First-principles data

## the gas-phase reaction SiCl3(iPr-amd) → SiCl3 + iPr-amd, iPr-amd: N,N'-diisopropylacetamidinato
a collision-limit estimate on r2SCAN-D4//PBE0-D3(BJ) results
remark: not checked against measurements
upper bound on log10(k∞/s⁻¹) at 200 °C: -20.5
upper bound on log10(k∞/s⁻¹) at 300 °C: -13.3
upper bound on log10(k∞/s⁻¹) at 400 °C: -8.2

## gas-phase reaction InCl2 → InCl + Cl
a collision-limit estimate on PBE0-D3(BJ) results
remark: not checked against measurements
upper bound on log10(k∞/s⁻¹) at 200 °C: -5.9
upper bound on log10(k∞/s⁻¹) at 300 °C: -2.2
upper bound on log10(k∞/s⁻¹) at 400 °C: 0.4

## gas-phase reaction [La(OH)3]2 → 2 La(OH)3
a collision-limit estimate on r2SCAN-D4//PBE0-D3(BJ) results
remark: not checked against measurements
upper bound on log10(k∞/s⁻¹) at 200 °C: -4.0
upper bound on log10(k∞/s⁻¹) at 300 °C: 0.0
upper bound on log10(k∞/s⁻¹) at 400 °C: 2.8

## gas-phase reaction AlH2(NiPr2) → AlH2 + NiPr2
a collision-limit estimate on ωB97M(2)//PBE0-D3(BJ) results
remark: not checked against measurements
upper bound on log10(k∞/s⁻¹) at 200 °C: -24.4
upper bound on log10(k∞/s⁻¹) at 300 °C: -16.9
upper bound on log10(k∞/s⁻¹) at 400 °C: -11.5

## gas-phase reaction PH2Br → PH2 + Br
a collision-limit estimate on r2SCAN-D4//PBE0-D3(BJ) results
remark: not checked against measurements
upper bound on log10(k∞/s⁻¹) at 200 °C: -13.0
upper bound on log10(k∞/s⁻¹) at 300 °C: -7.9
upper bound on log10(k∞/s⁻¹) at 400 °C: -4.3

## the gas-phase reaction [GaH2Me]2 → 2 GaH2Me
a collision-limit estimate on PBE0-D3(BJ) results
remark: not checked against measurements
upper bound on log10(k∞/s⁻¹) at 200 °C: 5.7
upper bound on log10(k∞/s⁻¹) at 300 °C: 7.8
upper bound on log10(k∞/s⁻¹) at 400 °C: 9.2

## the gas-phase reaction WCl3(NMe2)3 → WCl3(NMe2)2 + NMe2
a collision-limit estimate on ωB97M(2)//PBE0-D3(BJ) results
remark: not checked against measurements
upper bound on log10(k∞/s⁻¹) at 200 °C: -4.3
upper bound on log10(k∞/s⁻¹) at 300 °C: 0.0
upper bound on log10(k∞/s⁻¹) at 400 °C: 3.0

## the gas-phase reaction Ru(C6H6)(cod) → Ru(cod) + C6H6, cod: 1,5-cyclooctadiene
a collision-limit estimate on PBE0-D3(BJ) results
remark: not checked against measurements
upper bound on log10(k∞/s⁻¹) at 200 °C: -6.9
upper bound on log10(k∞/s⁻¹) at 300 °C: -2.4
upper bound on log10(k∞/s⁻¹) at 400 °C: 0.8

## gas-phase reaction YCl2(SMe) → YCl2 + SMe
a collision-limit estimate on ωB97M(2)//PBE0-D3(BJ) results
remark: not checked against measurements
upper bound on log10(k∞/s⁻¹) at 200 °C: -21.3
upper bound on log10(k∞/s⁻¹) at 300 °C: -14.3
upper bound on log10(k∞/s⁻¹) at 400 °C: -9.5

## the gas-phase reaction Ir(acac)(cod) → Ir(acac) + cod, acac: acetylacetonato, cod: 1,5-cyclooctadiene
a collision-limit estimate on ωB97M-V//PBE0-D3(BJ) results
remark: not checked against measurements
upper bound on log10(k∞/s⁻¹) at 200 °C: -31.8
upper bound on log10(k∞/s⁻¹) at 300 °C: -22.7
upper bound on log10(k∞/s⁻¹) at 400 °C: -16.2

## gas-phase reaction Si(OMe)3(SH) → Si(OMe)3 + SH
a collision-limit estimate on PBE0-D3(BJ) results
remark: not checked against measurements
upper bound on log10(k∞/s⁻¹) at 200 °C: -25.9
upper bound on log10(k∞/s⁻¹) at 300 °C: -18.3
upper bound on log10(k∞/s⁻¹) at 400 °C: -12.9

## gas-phase reaction AlH2Et → AlH2 + Et
a collision-limit estimate on ωB97M-V//PBE0-D3(BJ) results
remark: not checked against measurements
upper bound on log10(k∞/s⁻¹) at 200 °C: -17.5
upper bound on log10(k∞/s⁻¹) at 300 °C: -11.2
upper bound on log10(k∞/s⁻¹) at 400 °C: -6.8

## the gas-phase reaction Co(acac)(CO)2 → Co(CO)2 + acac, acac: acetylacetonato
a collision-limit estimate on ωB97M(2)//PBE0-D3(BJ) results
remark: not checked against measurements; far from the other functionals; a ground state's spin is unsure
upper bound on log10(k∞/s⁻¹) at 200 °C: -15.7
upper bound on log10(k∞/s⁻¹) at 300 °C: -9.7
upper bound on log10(k∞/s⁻¹) at 400 °C: -5.4

## gas-phase reaction TiCp2F2 → TiCp2F + F
a collision-limit estimate on PBE0-D3(BJ) results
remark: not checked against measurements
upper bound on log10(k∞/s⁻¹) at 200 °C: -30.6
upper bound on log10(k∞/s⁻¹) at 300 °C: -22.2
upper bound on log10(k∞/s⁻¹) at 400 °C: -16.3

## gas-phase reaction ZrF4(C2H4) → ZrF4 + C2H4
a collision-limit estimate on ωB97M(2)//PBE0-D3(BJ) results
remark: not checked against measurements
upper bound on log10(k∞/s⁻¹) at 200 °C: 12.8

## gas-phase reaction AlMe2Et → AlMeEt + Me
a collision-limit estimate on ωB97M(2)//PBE0-D3(BJ) results
remark: not checked against measurements
upper bound on log10(k∞/s⁻¹) at 200 °C: -21.4
upper bound on log10(k∞/s⁻¹) at 300 °C: -14.6
upper bound on log10(k∞/s⁻¹) at 400 °C: -9.9